With mTASK, we obtain for a film, in (11-20) orientation, of Ti2InN (thickness: approx. 9 Å, indexing: ordered cell) a calculated bandgap energy of 0.00 eV. Calculations on Sn3Ge3Si in Imm2 with r2SCAN yield an electronic DOS in a window of about ±0.4 eV centered on the Fermi energy of 0.059 states/eV per atom. Calculations on Nb6Mo2CoNi3Cu4 in Fmm2 with HSE06 (remark: doubtful: it includes the strain energy of another functional's geometry) yield a ΔE_f of 0.12 eV/atom. Calculations on Cs2GeCl5I in I4mm with mBEEF yield a calculated bandgap energy of 1.69 eV.